Computed values

With r²SCAN, we obtain for Sc3IrO (space group Pm-3m) a states at Fermi level with spin-orbit coupling of 0.98 per eV per atom and a cohesive energy with spin-orbit coupling of 5.96 eV/atom.
With r²SCAN, we obtain for Cu$_{3}$SbSe$_{4}$ (space group P-43m, No. 215) a states at Fermi level with spin-orbit coupling of 0.27 per eV per atom.
Calculations on Sn$_{2}$AgBaSe$_{6}$ (space group C2/c, No. 15) with r²SCAN+rVV10 yield a states at Fermi level with spin-orbit coupling of 0.30 per eV per atom.
Calculations on Y4AuC2S (space group P-6m2) with r²SCAN yield a states at Fermi level with spin-orbit coupling of 0.38 per eV per atom.